- (100)-oriented MgIrZn2 surface [I4/mmm, no. 139], 3.8 Å film: LDA (remark: doubtful) electronic density of states near the Fermi level (within about 0.2 eV) 0.539 states/eV per atom
- (10-11)-oriented Ag5Al2 surface [R-3m, no. 166], 12.5 Å film: SevenNet-0 (machine-learned potential) surface energy 0.77 J m⁻²
- (010)-oriented ordered Sc0.2In0.8N surface [Cm, no. 8], 5.3 Å film: HISS calculated lowest direct bandgap 1.948 eV
- Ti2Ga [I4/mmm], neutral Ga-on-Ti antisite, 27-atom cell, Ga-rich: r2SCAN+SOC E_f -0.57 eV
- Ba2Zn2GeSi [P-6m2]: PET-MAD-S 1.6 (machine-learned potential) cell volume per atom 27.1 Å³/atom
- ordered Sn0.25Ge0.75Se0.875Te0.125 [Pm, no. 6], neutral Ge monovacancy (site 3 of 6), 32-atom cell, from the pure elements: HSE06 (remark: doubtful: it includes the strain energy of another functional's geometry) E_f 1.74 eV
- Ta3Nb2V2N7 [P3m1, no. 156]: r2SCAN ΔEf -1.29 eV per atom
- Sr12AgPt3 [R-3, no. 148]: MACE-MPA-0 (machine-learned potential) K0 18 GPa
- AgSe2NbO7 [Cmcm, no. 63], Sb at the Se position, 1 in 8: r2SCAN+rVV10 net spin magnetisation per cell 1 μ_B, maximum local spin moment 0.249 μ_B
- (0001)-oriented VCo3Ni3 surface [P6_3/m, no. 176], 10.0 Å film: PBEsol (remark: doubtful) magnetization M 0.65 μB per atom
- Ti2Ta3Si4 [P21/c]: PBEsol cell volume per atom 15.4 Å³/atom
- ZnCr2Te4 [Fd-3m, no. 227], neutral antisite Zn on the Cr sublattice, 28-atom cell: HSE06 electronic density of states near the Fermi level (within about 0.4 eV) 0.187 states/eV per atom, electron spin polarization in an energy window around EF 32.28 %, net spin magnetisation per cell 20.22 μ_B, maximum local spin moment 3.394 μ_B
- (010)-oriented Au6Ag2In surface [C2/m, no. 12], 4.2 Å film: r2SCAN electron work function 4.80 eV
- MgCd3Hg2Te6 [C2, no. 5], In at the Hg position (site 2 of 2), 1 in 6: r2SCAN unit cell dimension a 6.558 Å, lattice parameter b 19.71 Å, unit cell dimension c 6.573 Å, average distance from the dopant site to its 4 nearest neighbors 2.883 Å, volume change per atom 0.926 %
- (110)-oriented NaCl-type barium polonide surface, 5.0 Å film: PBEsol surface energy 0.44 J m⁻²
- CaTiN2 [Pmmn, no. 59], Si at the N position (6-fold site), 1 in 16: LDA (remark: doubtful) net spin magnetisation per cell 0.184 μ_B, maximum local spin moment 0.034 μ_B
- Mo2SSeTe2 [Cm], sheet, 2 layers: r2SCAN+D3(BJ) cleaving energy 0.47 J m⁻²
- CaLa2ZrO6 [P2_1/c, no. 14], F at the O position (site 3 of 3), 1 in 24: HSEsol calculated widest band gap in the vicinity of the Fermi level 4.783 eV, calculated HOMO-LUMO energy gap ΔEHL 1.247 eV, net spin magnetisation per cell 1 μ_B, maximum local spin moment 0.331 μ_B
- Zr3TaSe8, P at the Se position (site 4 of 4) in a sheet, 4.17% P: mBEEF electron work function 5.32 eV
- CaGe2O5 [Pbam], V substituting for Ge (6-fold site), 1 in 8: TPSSh calculated HOMO-LUMO energy gap ΔEHL 2.417 eV, net spin magnetisation per cell 1 μ_B, maximum local spin moment 0.960 μ_B
- BaWN3 [P1, no. 1], neutral Ba monovacancy (site 1 of 2), 30-atom cell, from the pure elements: r2SCAN+rVV10 (remark: doubtful) E_f 5.95 eV
- (110)-oriented HfAuAg surface [P4/mmm, no. 123], 5.0 Å film: PBEsol electron work function 4.50 eV
- (010)-oriented ordered Cd0.4Hg0.2Zn0.4S surface [Cm, no. 8], 4.0 Å film: HSEsol EA 3.52 eV
- (100)-oriented TlInF3 surface [I4/mmm, no. 139], 4.3 Å film: HSEsol calculated electronic band gap 4.50 eV